Calculated properties

According to r2SCAN+rVV10, a surface Si atom (bonded to 4 Ni and Si, and to O of the adsorbate; 0.2 Å above the adsorbate-free surface's top heavy atom) beside intact adsorbed OH on pristine (010) facet of Pnma NiSi (smallest lattice constant b) (adsorbed at a surface density of 0.89 × 10¹⁴ per cm²) (remark: the thin slab distorts; the surface is metastable, as it has a lower form) has a shortest Si-Ni bond distance of 2.26 Å, a longest Si–Ni bond of 2.46 Å, a Si-Si bond distance of 2.50 Å and a r(Si_surf–O_ads) of 1.65 Å.
According to transition-state theory on r2SCAN+rVV10, tetrakis(dimethylamido)hafnium adsorbed on a full inhibitor layer of trimethoxy(propyl)silane (bound by Si(nPr)(OMe)3 + H* → SiC5H13O2* + CH4O; 2.3 per nm²), less one molecule per cell, on hydroxylated m-ZrO2(-111) surface (4.5 bridging OH/nm²) (cell footprint 1.33 nm²) (remark: not checked against measurements; with estimated vibrations) has an Arrhenius E_a for molecular desorption at 250 °C of 2.27 eV, a log10 A (s⁻¹), molecular desorption, 250 °C of 25.1, a base-10 logarithm of the rate constant for desorption of the intact molecule in s⁻¹ at 150 °C of -2.0, a base-10 logarithm of the rate constant for desorption of the intact molecule in s⁻¹ at 250 °C of 3.2 and a base-10 logarithm of the rate constant for desorption of the intact molecule in s⁻¹ at 350 °C of 6.7.
At the HSE06-D3(BJ)//r2SCAN+rVV10 level, the reaction O-H* + MoO2Br2 → O-MoO2Br* + HBr at a full inhibitor layer of (dimethylamino)trimethylsilane (bound by SiMe3(NMe2) + H* → SiC3H9* + C2H7N; 2.8 per nm²), less one molecule per cell, on amorphous SiO2 surface bearing 4.1 OH groups per nm² (cell footprint 1.45 nm²) (remark: not checked against measurements; one patch of a glass that a learned potential made; the slab has a lower form) shows a transition-state level, with the zero of energy at the separated reactants of 0.19 eV, an activation barrier relative to the adsorbed state of 0.91 eV, a change in transition-state energy on inhibition, inhibited minus uninhibited, most favourable site on each surface of 0.25 eV, an adsorbed-product state energy with respect to the isolated reactants of -0.31 eV and a reaction energy between isolated reactants and isolated products of 0.10 eV.
According to ωB97M-V//PBE0-D3(BJ), the gas-phase reaction SiH3(NMe2) + HF → SiH3F + HNMe2 (remark: not checked against measurements; the barrier from the reactants' complex may be much higher) has a single-step enthalpy of the transition state relative to separated reactants at 298 K of 2.8 kJ mol⁻¹, an apparent Gibbs free energy barrier of the single step at 298 K and 1 bar, relative to infinitely separated reactants of 49 kJ mol⁻¹, an apparent Gibbs free energy barrier of the single step at 500 K and 1 bar, relative to infinitely separated reactants of 81 kJ mol⁻¹ and an apparent Gibbs free energy barrier of the single step at 700 K and 1 bar, relative to infinitely separated reactants of 113 kJ mol⁻¹.
At the RPBE//rev-vdW-DF2 level, CH3O(ads) → CH3(ads) + O(ads) on the Ir(211) surface (remark: not checked against measurements) shows a ΔE of reaction with adsorbates at infinite separation of -0.71 eV.
According to r²SCAN, an In atom (bonded to 5 O; 3.08 Å from the defect) at an O vacancy (charge 0; the missing O was bonded to 3 In; nearest metals In at 1.7 Å, In at 2.1 Å, In at 2.1 Å, In at 3.1 Å and In at 3.6 Å) in non-crystalline In–Ga–Zn oxide with [In]:[Ga]:[Zn] = 10:1:1 (remark: not checked against measurements; a learned potential made the glass; with the core hole its sign may differ) has an initial-state chemical shift of the In 1s binding energy from its mean in the defect-free film of 0.31 eV and an In 1s binding energy shift without final-state effects, relative to the same atom in the absence of the defect of 0.13 eV.
At the harmonic transition-state theory on rev-vdW-DF2 level, *CHCHC → *C2H2 + *C on β-Mo2N(001) (Mo/N-terminated) (remark: this method missed its lab check on barriers; the surface itself rearranges) shows a log10 of the forward rate coefficient in s⁻¹ at 200 °C of 6.8, a log10 of the forward rate coefficient in s⁻¹ at 300 °C of 7.8, a log10 of the forward rate coefficient in s⁻¹ at 400 °C of 8.6 and a log10 k_b (s⁻¹ per site, unit coverages) at 300 °C of -2.1.
At the ωB97M-V//r2SCAN+rVV10 level, an inhibitor layer of butylphosphonic acid (bound by BuPO3H2 + OH* → PC4H10O3* + H2O) on amorphous TiO2 with 4.1 OH per nm² (1.46 nm² cell) (remark: r2SCAN+rVV10 missed its lab check on layers' densities and losses; one patch of a glass that a learned potential made) shows a saturation uptake per unit area, until sites run out or further molecules gain over 1.1 eV less than the first of 3.4 molecules per nm².
At the ωB97M-V//ωB97X-D3(BJ) level, the product complex of the gas-phase protolysis CoCp2 + HCOOH → Co(HCOO)Cp + CpH (doublet spin state) (remark: not checked against measurements) shows an enthalpy change from the free reactants at 298 K of 7.8 kJ mol⁻¹.
According to HISS + one-dimensional multiphonon theory with HSE06 coupling, interstitial C in β-Ga2O3 (space group C2/m) (net spin 1 μB at charge +1 and 0 μB at charge 0, in a metastable form at charge +1) (remark: one charge is never the lowest (negative U); other routes probably dominate; such values missed their lab check badly, and real capture can be far faster) has a direct NMP electron capture cross section, 300 K, charge state +1 of 7.7e-17 cm².
According to r2SCAN+rVV10, the reaction AlMe2(OiPr) → C5H12AlO* + H* (by C-H scission; AlMe2(OiPr) = isopropoxodimethylaluminium) on Mo (110), bare (cell footprint 1.12 nm²) (remark: other bonds change too) has a C–H separation at the saddle point for the bond that breaks of 1.46 Å and a lower bound on ν_imag of the transition state of 931 cm^-1.
According to r²SCAN, Ru at the Cu(111)/TaN(0001) coincidence interface with Ta-terminated WC-type TaN (substituting on the most open Cu site, one solute atom per 0.66 nm², matched at 4:3 surface cells, rotated by 30°, TaN strained by -0.6% and -0.6%) (remark: not checked against measurements; an idealized interface, with no sites tried inside the TaN) has a segregation energy from substitutional solution in bulk copper (negative when the solute is bound) of -1.05 eV.
According to HSE, a tungsten substitutional on hafnium (WHf) in hafnium zirconate (HfZrO4) (space group Pc, monoclinic) (net magnetization 3 μB (q = -1), 2 μB (q = -2)) (remark: one charge is never the lowest (negative U)) has a mass-weighted lattice relaxation ΔQ between the -1 and -2 charge states of 3.80 amu^½ Å and a maximum atomic displacement between charge states -1 and -2 of 0.26 Å.
At the PBEsol on HSE06 geometries level, interstitial Os in diamond cubic Si (space group Fd-3m) (charge 0, spin 1, about Td symmetry, nucleus: Os with 10 Si at 2.45 to 2.72 Å, part of the defect and with the most spin) shows a net unpaired spin inside the atomic Voronoi polyhedron of 0.512 electrons.
According to RPBE, P substituting for Si at the (114)[1-10] symmetric tilt grain boundary in C11b WSi2 (one solute atom per 0.82 nm²) (remark: not checked against measurements) has an effect of solute on work of separation, per solute atom, Rice-Wang (positive = cohesion-enhancing, negative = embrittling), without solute rearrangement to other surface sites of -0.64 eV.
At the B2GP-PLYP-D3(BJ)//ωB97X-D3(BJ) level, the gas-phase dissociation WF5(OiPr) → WF4(OiPr) + F (remark: not checked against measurements) shows a bond dissociation energy (BDE) at 0 K of 5.04 eV.